DFT results

Zr₂AuCu (#123) by GGA-PBEsol => transverse speed of sound in a polycrystal 1.444 km/s, elastic Debye temperature 186.0 K
MgZnGeSe2S2 (C2) by SevenNet-l3i5 (machine-learned potential) => transverse speed of sound in a polycrystal 2.168 km/s, elastic Debye temperature 249.0 K
BeZnCd₂S₄ (#111) by GGA-PBEsol => transverse speed of sound in a polycrystal 2.534 km/s, elastic Debye temperature 310.2 K
VWRhNi (#47) by r²SCAN => transverse speed of sound in a polycrystal 3.111 km/s, elastic Debye temperature 438.4 K
NaGaSeTe (#24) by GGA-PBEsol => transverse speed of sound in a polycrystal 1.216 km/s, elastic Debye temperature 132.8 K
KNaN2Cl (C2/m) by PET-MAD-S 1.6 (machine-learned potential) => transverse speed of sound in a polycrystal 2.612 km/s, elastic Debye temperature 318.2 K
Ti₃Mo (#71) by HSE => transverse speed of sound in a polycrystal 3.156 km/s, elastic Debye temperature 412.7 K; vs expt.: Ti0.75Mo0.25 (alloy, bcc (β), Im-3m): Debye temperature 320 K (calorimetric, low-temperature specific heat)
Na2ThPbSeS3 (Pm) by HSE => transverse speed of sound in a polycrystal 2.033 km/s, elastic Debye temperature 227.3 K
Gd2CoIr5Pt4 (Immm) by MACE-MPA-0 (machine-learned potential) => transverse speed of sound in a polycrystal 2.146 km/s, elastic Debye temperature 275.7 K
Y₂Au₂SO₃ (#6) by r²SCAN => transverse speed of sound in a polycrystal 1.585 km/s, elastic Debye temperature 202.4 K
Ca2MgCdO4 (Cmmm) by SG4 => transverse speed of sound in a polycrystal 4.059 km/s, elastic Debye temperature 578.9 K
Hg₃STeSe (#9) by PET-MAD-S 1.6 (machine-learned potential) => transverse speed of sound in a polycrystal 1.312 km/s, elastic Debye temperature 141.3 K
CuAgZnSiSTe₃ (#1) by HISS => transverse speed of sound in a polycrystal 2.099 km/s, elastic Debye temperature 236.8 K
Mg2Au4Se3S5 (P1) by PET-OMat-S (machine-learned potential) => transverse speed of sound in a polycrystal 1.861 km/s, elastic Debye temperature 224.4 K
Rh₂CdIn₃ (#69) by MACE-MPA-0 (machine-learned potential) => transverse speed of sound in a polycrystal 2.248 km/s, elastic Debye temperature 267.3 K
Ta₂VFe₂Co (#12) by PET-OMat-S (machine-learned potential) => transverse speed of sound in a polycrystal 2.596 km/s, elastic Debye temperature 365.2 K
Ca5Mg3Si4 (P-43m) by PET-OMAD-S (machine-learned potential) => transverse speed of sound in a polycrystal 3.546 km/s, elastic Debye temperature 394.4 K
RuRh₂Zn (#65) by r²SCAN => transverse speed of sound in a polycrystal 2.955 km/s, elastic Debye temperature 412.9 K
Li2Ba2ZrS5 (C2/m) by GGA-PBEsol => transverse speed of sound in a polycrystal 2.575 km/s, elastic Debye temperature 301.6 K
YAlN₂ (#10) by GGA-PBEsol => transverse speed of sound in a polycrystal 4.661 km/s, elastic Debye temperature 681.4 K
ordered K₀.₇₅Na₀.₂₅Cl (#65) by GGA-PBEsol => transverse speed of sound in a polycrystal 2.273 km/s, elastic Debye temperature 247.0 K
Mo₈CuAg (#2) by PET-OMAD-S (machine-learned potential) => transverse speed of sound in a polycrystal 2.642 km/s, elastic Debye temperature 357.6 K
La₃YC₈ (#71) by MACE-MPA-0 (machine-learned potential) => transverse speed of sound in a polycrystal 2.791 km/s, elastic Debye temperature 366.5 K
Hg₈S₆TeSe (#6) by Stillinger-Weber (force field) => transverse speed of sound in a polycrystal 1.666 km/s, elastic Debye temperature 187.1 K